Simulation summary

Task: estimate the PBE+D3(BJ) result for SiS2 in P21/c.
Answer: lowest Γ-point phonon frequency excluding acoustic modes (imaginary reported as negative) 80.19 cm-1

Task: estimate the GGA-PBE result for KCuH3 in I4/mcm (+3% biaxial strain in the (001) plane, other dimensions held).
Answer: lowest Γ-point phonon frequency excluding acoustic modes (imaginary reported as negative) -387.7 cm-1

Q: What does GGA-PBE give for HfZrO4 in P-4m2 (at 3 GPa)?
A: The lowest Γ-point phonon frequency excluding acoustic modes (imaginary reported as negative) is 78.53 cm-1.

Task: estimate the revPBE result for Al2NP in R3m (+0.75% (0001) biaxial strain).
Answer: lowest Γ-point phonon frequency excluding acoustic modes (imaginary reported as negative) 151.8 cm-1

Q: What does AM05 give for cubic perovskite calcium stannate in Pm-3m?
A: The lowest Γ-point phonon frequency excluding acoustic modes (imaginary reported as negative) is -144.8 cm-1.

Q: What does GGA-PBEsol give for Bi3Sb in Pm?
A: The lowest Γ-point phonon frequency excluding acoustic modes (imaginary reported as negative) is 23.34 cm-1.

Task: estimate the GGA-PBE result for AlGaN2 in P3m1.
Answer: lowest Γ-point phonon frequency excluding acoustic modes (imaginary reported as negative) 182.8 cm-1

Q: What does r2SCAN+D3(BJ) give for α-BeI2 in Ibam?
A: The lowest Γ-point phonon frequency excluding acoustic modes (imaginary reported as negative) is 42.36 cm-1.

Q: What does PET-MAD-S 1.6 (machine-learned potential) give for a sheet of NbS2?
A: The lowest Γ-point phonon frequency excluding acoustic modes (imaginary reported as negative) is 225.9 cm-1.

Q: What does SevenNet-0 (machine-learned potential) give for Zr2SrBaO6 in Pmm2?
A: The lowest Γ-point phonon frequency excluding acoustic modes (imaginary reported as negative) is 46.83 cm-1.

Q: What does SevenNet-0 (machine-learned potential) give for Pt2AuAg in Pmm2?
A: The lowest Γ-point phonon frequency excluding acoustic modes (imaginary reported as negative) is 44.69 cm-1.

Task: estimate the GGA-PBEsol result for WO3 in Pm-3m (-0.8% uniaxial strain along [001]).
Answer: lowest Γ-point phonon frequency excluding acoustic modes (imaginary reported as negative) -282.6 cm-1